First-principles data

- Co2P2O7 (C2/m): LDA+U largest atomic spin magnetic moment 2.667 Bohr magnetons
- ScHCl (R-3m), neutral interstitial Cl (Cl_i), 24-atom host supercell, chemical potentials taken from the elemental phases: HSE06+D3(BJ) (remark: doubtful: it includes the strain energy of another functional's geometry) formation energy 1.5 eV